Calculated properties

Within r2SCAN, the point defect v_P (q = 0) (next to 2 Nb and 4 Ta) in orthorhombic MoNbTaP₃ in Amm2, orthorhombic (30-atom cell) is found to have a DOS near EF (about ±0.4 eV) of 0.391 states/eV per atom.

The (100) surface of Ga2SbS4 in I4/m (14.4 Å film) was studied in PBEsol, where its DOS near EF (about ±0.2 eV) equals 0.596 states/eV per atom.